TaC (Fm-3m, cubic), diffusion of interstitial Be by DFT (r2SCAN) => QTAIM charge of Be in the ground-state configuration 1.57 e, Be magnetic moment in the lowest-energy configuration 0 μ_B, ground-state relaxation volume 8.3 Å^3, closest Be-C contact in the lowest-energy structure 1.83 Å, closest Be-Ta contact in the lowest-energy structure 2.22 Å
TiTaN2 (I41/amd, tetragonal), interstitial Be atom (Be_i), alloy with an ordered atomic arrangement by DFT (r2SCAN) => Bader charge on Be 1.67 e, local magnetic moment on Be 0 μ_B, relaxation volume ΔV_rel 9.8 Å^3, d_min(Be-N) 1.67 Å